Calculated properties

trigonal Cl6InNiRb (space group P312) by HSE06 hybrid DFT => lattice constant a 6.448 Å, lattice constant c 7.433 Å, density 2.926 g/cm³, mean distance to the nearest neighbour 2.539 Å, shortest distance between two atoms 2.429 Å